Computed values

Task: estimate the HSE06 result for MnS (Fm-3m) (remark: not the ground state).
Answer: net magnetization 2.5 Bohr magnetons per atom

Task: estimate the HSE06+D3(BJ) result for a (11-20)-oriented surface of InGdN2 (R-3m) (3.5-Å-thick slab).
Answer: net magnetization 1.8 Bohr magnetons per atom

Q: What does r²SCAN give for a (0001)-oriented surface of C40 VSi2 (P6422) (8.5-Å-thick slab)?
A: The net magnetization is 0.3 Bohr magnetons per atom.

Q: What does WC give for a (100)-oriented surface of CoLiPO4 (I-4) (7.1-Å-thick slab)?
A: The net magnetization is 0.4 Bohr magnetons per atom.